| Formula | Symmetry | Case | experiment | Functional | Remark | Result |
|---|---|---|---|---|---|---|
| rhombohedral SrBa2TeO6 | R-3, rhombohedral | (01-12) facet, outermost layer 2 O, subsurface SrTe and, on the other side, outermost layer O, subsurface 2 Ba | - | DFT-r2SCAN | - | average surface energy 1.01 J/m²; ESS − EV (filled surface states) 0.63 eV; lowest empty surface level below the bottom of the conduction band 1.59 eV; mean tensile surface stress averaged over in-plane directions 0.8 N/m |
| alpha-Al2O3 | - | magnesium–nitrogen defect pair (Mg_{Al}–N_{O}) | - | DFT-HSE06 | - | (3+/2+) defect level above the top of the valence band 1.01 eV; (3+/2+) defect level below the bottom of the conduction band 7.10 eV; (2+/+) defect level above the top of the valence band 1.51 eV; (2+/+) defect level below the bottom of the conduction band 6.59 eV; (+/0) defect level above the top of the valence band 1.61 eV; (+/0) defect level below the bottom of the conduction band 6.49 eV |
| tetragonal InCuSiS4 | I-4, tetragonal | (110) facet, outermost layer S, subsurface Si, from the bulk band edges | - | DFT-r2SCAN | - | electron affinity (EA) 4.2 eV |
| tetragonal Au2BaO4 | I41/a, tetragonal | oxygen-site vacancy (V_{O}) | - | r2SCAN with HSE06 band edges | - | (0/−) defect level above the top of the valence band 2.24 eV; (0/−) defect level below the bottom of the conduction band 0.86 eV; (−/2−) defect level above the top of the valence band 2.85 eV; (−/2−) defect level below the bottom of the conduction band 0.25 eV |
| tetragonal BiPr2O2 | I4/mmm, tetragonal | (103) facet, outermost layer O, subsurface Pr2Bi | - | DFT-r2SCAN | - | specific surface energy 0.8 J/m² |
| SrGa2As2 | P2/m | Se on As's site, site 2n at 0.26 0.5 0.53, in the growth that favours it most | - | r2SCAN with HSE06 band edges | - | energy of defect formation with the Fermi level at the gap centre 1.59 eV |
| GaNbO4 | C2/m | Mg on Ga's site | - | r2SCAN with HSE06 band edges | - | unpaired electron count at charge +2 1; unpaired electron count at charge +1 0.00; unpaired electron count at charge 0 1; unpaired electron count at charge -1 0.00 |
| Ca2RuO4 | P21/c | Ca and Ru on each other's sites, charge: 0 | - | DFT-r2SCAN | - | formation energy of a close antisite pair 2.90 eV |
| monoclinic Ta3SBr7 | Cm, monoclinic | hydrogen interstitial defect (H_{i}) | - | DD-RSH-CAM | - | (+/0) defect level above the top of the valence band 0.64 eV; (+/0) defect level below the bottom of the conduction band 1.39 eV; (0/−) defect level above the top of the valence band 1.57 eV; (0/−) defect level below the bottom of the conduction band 0.46 eV |
| α-CsCl | Pm-3m, cubic | (321) facet, outermost layer half a layer of CsCl, subsurface CsCl, from the bulk band edges | CsCl (Pm-3m): ionisation energy = 7.71 eV (photoelectric threshold) | DFT-HSE06 | - | ionization potential 6.5 eV |
| monoclinic RhTeAt | C2/m, monoclinic | - | - | r2SCAN+rVV10 | - | distance to the convex hull 6 meV atom⁻¹; density 8.39 g cm⁻³; formation energy per atom including spin-orbit coupling -0.268 eV per atom; density of states at the Fermi level with spin-orbit coupling 0.15 per eV per atom |
| hexagonal Al3Ta2Hf2 | P6/mmm, hexagonal | (10-10) facet, outermost layer Ta2Al, subsurface Hf | - | DFT-r2SCAN | - | electron work function 4.3 eV |
| monoclinic HfZn2O4 | C2/m, monoclinic | (20-1) facet, outermost layer O, subsurface Zn, from the bulk band edges | - | DFT-HSE06 | - | ionization potential 8.2 eV |
| Sr2Bi2O5 | P21/m | interstitial H | - | DD-RSH-CAM | further charges may be stable | (+/−) defect level above the top of the valence band 3.48 eV; (+/−) defect level below the bottom of the conduction band 0.58 eV |
| Sr2CaP2 | Ibam | C on P's site | - | r2SCAN+rVV10 with HSE06 band edges | - | (2+/0) defect level above the top of the valence band 0.37 eV; (2+/0) defect level below the bottom of the conduction band 1.59 eV; (0/−) defect level above the top of the valence band 1.02 eV; (0/−) defect level below the bottom of the conduction band 0.94 eV |
| garnet-type Sc2Ca3Ge3O12 | - | neutral germanium-site vacancy (V_{Ge}), Ge-rich limit | - | DFT-r2SCAN | - | E_f 10.2 eV |
| Bi7O5F11 | C2 | F and O on each other's sites, charge: 0 | - | DFT-r2SCAN | - | formation energy of a close antisite pair 0.44 eV |
| KSb4F13 | I-4 | (100) surface, ending in F over F, Sb and F | - | DFT-r2SCAN | - | specific surface energy 0.2 J/m² |
| Ba3OS2 | P-3m1 | (10-12) surface, ending in Ba over S, from the bulk band edges | - | r2SCAN+rVV10 | - | electron affinity (EA) 1.9 eV |
| anti-ReO3 Cu3N | - | lithium at the copper position (Li_{Cu}), host decomposition products as atomic reservoirs | - | r2SCAN with HSE06 band edges | Its formation energy is below zero at every Fermi level, so either the crystal takes up this defect in bulk, or a competing phase that would limit it isn't listed | formation energy (charge 0, Fermi level at VBM) -0.59 eV |
| hexagonal BN | - | magnesium–vacancy defect pair (Mg_{B}–V_{B}) | - | DFT-r2SCAN | Mg_B–v_B(0) can rearrange into a lower defect; Mg_B–v_B(0) has rearranged away from the named sites; Mg_B–v_B(-1) has rearranged away from the named sites; Mg_B–v_B can rearrange into a lower defect | (0/−) defect level above the top of the valence band 2.60 eV |
| tetragonal W3B2 | P4/mbm, tetragonal | (201) facet, outermost layer B, subsurface W | - | DFT-r2SCAN | - | electron work function 4.8 eV |
| monoclinic Ga2O3 | - | beryllium–nitrogen defect pair (Be_{Ga}–N_{O}) | - | PBE0 | Be_Ga–N_O(+2) has rearranged away from the named sites; the host may rearrange around Be_Ga–N_O(+2); Be_Ga–N_O(+1) is lower with its parts further apart | (2+/+) defect level above the top of the valence band 2.00 eV |
| rhombohedral LaOF | R-3m | interstitial H, in the growth that favours it most | - | r2SCAN with HSE06 band edges | - | formation energy (charge +1, Fermi level at VBM) -1.66 eV; formation energy (charge -1, Fermi level at VBM) 4.97 eV |